| Formula | Case | Theory | Remark | Result |
|---|---|---|---|---|
| CCHC(ads) → CCC(ads) + H(ads) on Al-terminated Al3Ti(110) | - | optB88-vdW//rev-vdW-DF2 | not checked against measurements | reaction energy E_rxn, non-interacting separate adsorbates -0.06 eV |
| Si28B6P4O75 model of BPSG with three B and two P for every 14 Si | reaction Si-O + NH3 → Si-NH2 + H-O of one molecule with one Si-O bond, at one 1.63 Å bond picked for a low transition state, with the attacked Si bonded to 4 O, and the leaving O to 1 P and 1 Si at an angle of 151° to the bond | r2SCAN on r2SCAN+rVV10 geometries | the same calculation in r2SCAN+rVV10 missed its lab check on reaction energies; the glass is a bond-switching model | overall reaction energy from the free gas molecule and guest-free glass to the product (negative if downhill) 0.18 eV |
| non-crystalline Si3N4 with 4.3 surface NH2 and 4.3 surface NH per square nanometer | reaction N-H* + GeH4 → N-GeH3* + H2, 1.16 nm² cell | ωB97M-V//r2SCAN+rVV10 | not checked against measurements; its edge-sharing tetrahedra may be unusually reactive; one patch of a glass that a learned potential made; the slab has a lower form | adsorbed-product state energy with respect to the isolated reactants -0.13 eV; net reaction energy with reactants and products at infinite separation 0.00 eV; desorption energy E_des of the gas-phase product 0.13 eV |
| chlorinated α-Al2O3(0001) surface with 5.1 terminal Cl/nm² and 5.1 bridging OH/nm² | etch step *AlCl + HCl(g) → *AlCl-Cl + H (on 1 Cl) (HCl splitting its H-Cl bond), 1.37 nm² cell | RPBE//r2SCAN+rVV10 | not checked against measurements; other bonds change too; the product isn't quite the equation's | reaction energy from separated reactants to product 0.38 eV |
| clean tungsten (110) surface | reaction Mo(CO)6 → Mo(CO)5* + CO* at a full inhibitor layer of trimethylamine (bound by NMe3 → C3H8N* + ½ H2; 3.4 per nm²), less one molecule per cell,, 1.48 nm² cell | r2SCAN+rVV10 | not checked against measurements; the inhibitors move aside, over an unknown barrier | adsorbed-product state energy with respect to the isolated reactants -4.43 eV |
| reaction Mo((CH3)3CN)2N* → Mo((CH3)3CN)2* + N* on Mo/N-terminated β-Mo2N(001) | - | r2SCAN+rVV10//rev-vdW-DF2 | this method puts whole depositions too far uphill; the program warned about an electronic state | reaction energy E_rxn, non-interacting separate adsorbates -0.54 eV |
| loss of one Cl atom from adsorbed AlHCl to the Ru(0001) surface, leaving AlH* and Cl* | - | RPBE//rev-vdW-DF2 | this method puts whole depositions too far uphill | reaction energy E_rxn, non-interacting separate adsorbates 0.71 eV |
| the reaction CH3CH2CH3* → CH3CH2CH2* + H* on Mo/Si-terminated tetragonal MoSi2(110) | - | optB88-vdW//rev-vdW-DF2 | not checked against measurements | reaction energy E_rxn, non-interacting separate adsorbates 0.32 eV |
| otherwise H-covered silicon(001)-2×1, strained by +1.5% in-plane | reaction Cl* + H* → HCl(g) (recombinative desorption) with one atom from each of two neighbouring top atoms that aren't dimerised (SiH-Cl and SiH-H), 2.44 nm² cell | r2SCAN+rVV10 | not checked against measurements | reaction energy ΔEr to the isolated products 0.98 eV; pre-desorption reaction energy (to adsorbed products) 0.83 eV; desorption energy E_des (gaseous product) 0.15 eV |
| model native oxide of Mo: a-MoO3, 4.1 OH nm⁻² | reaction O-H* + Hf(NMe2)4 → O-Hf(NMe2)3* + HNMe2 (Hf(NMe2)4 = tetrakis(dimethylamido)hafnium) at a full inhibitor layer of acetic acid (bound by AcOH + OH* → C2H3O2* + H2O; 4.1 per nm²), less one molecule per cell,, 1.46 nm² cell | optB88-vdW//r2SCAN+rVV10 | not checked against measurements; a structure isn't fully relaxed; its electronic state is in doubt; one patch of a glass that a learned potential made; the reference layer relaxed to a lower form | adsorbed-product state energy with respect to the isolated reactants -2.86 eV |
| Ni(CH2CHCH2)2* dissociation into Ni(CH2CHCH2)* and CH2CHCH2* on the Ni/Si-terminated NiSi(111) surface | - | rev-vdW-DF2 | this method puts whole depositions too far uphill | reaction energy E_rxn, non-interacting separate adsorbates -1.67 eV |
| dissociation of adsorbed H2 into 2 adsorbed H atoms on Ir(111) at an O precoverage of 9.7 nm⁻² | 1.03 nm² cell | optB88-vdW//rev-vdW-DF2 | not checked against measurements; the layer rearranges into a higher form than its reference, and a lower one may exist; the search may have missed a lower arrangement of the layer | reaction energy E_rxn, non-interacting separate adsorbates 0.12 eV |
| the reaction NH* → H* + N* on Si-terminated C49-TiSi2(021) (axes a < c < b) | - | RPBE//rev-vdW-DF2 | not checked against measurements | reaction energy E_rxn, non-interacting separate adsorbates 0.02 eV |
| surface reaction CH3CH(CH3)NCH2_ads → CH3CH(CH3)NCH_ads + H_ads on NiAl(110), Al/Ni termination | - | optB88-vdW//rev-vdW-DF2 | not checked against measurements | reaction energy E_rxn, non-interacting separate adsorbates -0.02 eV |
| otherwise H-covered Ge(110) | reaction SiH2Cl* + H* → SiH2* + HCl(g) (elimination from an adsorbed fragment; the group's Cl leaves with the other site's H) at two bonded surface atoms (Ge-SiH2Cl and Ge-H), 1.36 nm² cell | RPBE//r2SCAN+rVV10 | not checked against measurements; other bonds change too | reaction energy ΔEr to the isolated products 1.74 eV; pre-desorption reaction energy (to adsorbed products) 1.74 eV; desorption energy E_des (gaseous product) 0.00 eV |
| the reaction Co(iPr-amd)* → Co* + iPr-amd* on Al/Co-terminated CoAl(110) | iPr-amd: N,N'-diisopropylacetamidinate | RPBE//rev-vdW-DF2 | this method puts whole depositions too far uphill; the program warned about an electronic state; may include the slab's own magnetism | reaction energy E_rxn, non-interacting separate adsorbates 0.39 eV |
| loss of one H atom from adsorbed (CH3)3CNH2 to the Ni(111) surface, leaving CH3C(CH2)(CH3)NH2* and H* | - | RPBE//rev-vdW-DF2 | not checked against measurements | reaction energy E_rxn, non-interacting separate adsorbates 0.58 eV |
| surface reaction CCCCC(ads) → CCCC(ads) + C(ads) on Ni-terminated δ-Ni2Si(100) (indexed with b < a < c) | - | optB88-vdW//rev-vdW-DF2 | not checked against measurements | reaction energy E_rxn, non-interacting separate adsorbates 0.81 eV |
| hydroxylated (-111) surface of monoclinic ZrO2, with 4.5 bridging OH groups per nm² | reaction C4H12NOSi* + H2 → C4H13NOSi + H* at a full inhibitor layer of bis(dimethylamino)dimethylsilane (bound by SiMe2(NMe2)2 + H* → SiC4H12N* + C2H7N; 2.3 per nm²), 1.33 nm² cell | rev-vdW-DF2//r2SCAN+rVV10 | r2SCAN+rVV10 missed its lab check on layers' densities and losses; other bonds change too | net reaction energy with reactants and products at infinite separation 2.57 eV; desorption energy E_des of the gas-phase product 1.11 eV |
| reaction Rh(EtCp)(CO)2* → Rh(CO)2* + (EtCp)* on Rh(111) | - | rev-vdW-DF2 | this method puts whole depositions too far uphill | reaction energy E_rxn, non-interacting separate adsorbates -0.74 eV |
| Al(N(CH3)2)(CH3)(ad) dissociation to Al(N(CH3)2)(ad) + CH3(ad) over Al3Ta(110) with Al termination | - | RPBE//rev-vdW-DF2 | this method puts whole depositions too far uphill | reaction energy E_rxn, non-interacting separate adsorbates 0.78 eV |
| a-Ta2O5 slab with 4.7 surface OH per nm² | reaction [C2H5O]* + MoCl5 → Cl* + [C2H5O]MoCl4 at a full inhibitor layer of ethanol (bound by EtOH + OH* → C2H5O* + H2O; 4.7 per nm²), less one molecule per cell,, 1.27 nm² cell | r2SCAN+rVV10 | not checked against measurements; in the adsorbed product the ligand only bridges to the surface; one patch of a glass that a learned potential made; the slab has a lower form | adsorbed-product state energy with respect to the isolated reactants -1.34 eV |
| reaction Al(N(CH3)2)3* → Al(N(CH3)2)2* + N(CH3)2* on Al-terminated θ-CuAl2(001) | - | RPBE//rev-vdW-DF2 | this method puts whole depositions too far uphill | reaction energy E_rxn, non-interacting separate adsorbates 0.04 eV |
| reaction Ti(N(CH3)2)(NH2)* → Ti(N(CH3)2)(NH)* + H* on N/Ti-terminated TiN(100) | - | rev-vdW-DF2 | this method puts whole depositions too far uphill | reaction energy E_rxn, non-interacting separate adsorbates 0.71 eV |
| the reaction cyclo[CCHCHCHCH]* → CHCHCHCCH* on Cu(111) | - | rev-vdW-DF2 | not checked against measurements | reaction energy E_rxn, non-interacting separate adsorbates 0.78 eV |
| amorphous InGaZnO4 with 6.9 OH per nm² | reaction [C4H9S]* + Hf(NMe2)4 → NMe2* + [C4H9S]Hf(NMe2)3 (Hf(NMe2)4 = tetrakis(dimethylamido)hafnium) at a full inhibitor layer of butanethiol (bound by BuSH + OH* → C4H9S* + H2O; 5.2 per nm²), less one molecule per cell,, 1.16 nm² cell | HSE06-D3(BJ)//r2SCAN+rVV10 | not checked against measurements; one patch of a glass that a learned potential made; the slab has a lower form | adsorbed-product state energy with respect to the isolated reactants 0.27 eV; net reaction energy with reactants and products at infinite separation 1.02 eV |
| the reaction MoO(OH)Cl2* → MoO2Cl2* + H* on Mo(111) | - | RPBE//rev-vdW-DF2 | this method puts whole depositions too far uphill | reaction energy E_rxn, non-interacting separate adsorbates -0.54 eV |
| TaNCl4(a) → TaCl4(a) + N(a) step on an ε-TaN(10-11) slab terminated by N | - | optB88-vdW//rev-vdW-DF2 | this method puts whole depositions too far uphill | reaction energy E_rxn, non-interacting separate adsorbates -0.90 eV |
| a-Si4O5N2 | reaction Si-O + HF → Si-F + H-O of one molecule with one Si-O bond, at one 1.61 Å bond picked as typical, with the attacked Si bonded to 2 O and 2 N, and the leaving O to 2 Si at an angle of 167° to the bond | r2SCAN on r2SCAN+rVV10 geometries | the same calculation in r2SCAN+rVV10 missed its lab check on reaction energies; a learned potential made the glass | overall reaction energy from the free gas molecule and guest-free glass to the product (negative if downhill) 0.31 eV |
| elementary step Al(N(CH3)2)(CH3)* ⟶ Al(CH3)* + N(CH3)2* on Al/Sc-terminated Al3Sc(111) | - | r2SCAN+rVV10//rev-vdW-DF2 | this method puts whole depositions too far uphill | reaction energy E_rxn, non-interacting separate adsorbates 0.32 eV |
| RhCl(PF3)2 + Al → Rh(PF3)2 + AlCl (all species adsorbed on Al/Rh-terminated RhAl(110)) | - | RPBE//rev-vdW-DF2 | this method puts whole depositions too far uphill | reaction energy E_rxn, non-interacting separate adsorbates -2.01 eV |
| SiHCl2(ads) → SiCl2(ads) + H(ads) on Si-terminated TaSi2(10-12) | - | RPBE//rev-vdW-DF2 | not checked against measurements | reaction energy E_rxn, non-interacting separate adsorbates -0.14 eV |